Simulation summary

DFT (r2SCAN) gives one Cl atom captured by the Si monovacancy in IrSi (Pnma) (Cl next to 6 Ir and 2 Si) (remark: not checked against measurements; the small cell strains the interstitial, raising its energy) a binding energy of interstitial chlorine to the vacancy excluding ZPE (positive for attraction) of 4.54 eV and a vacancy trapping energy of interstitial chlorine with zero-point correction (positive when trapping is favorable) of 4.57 eV.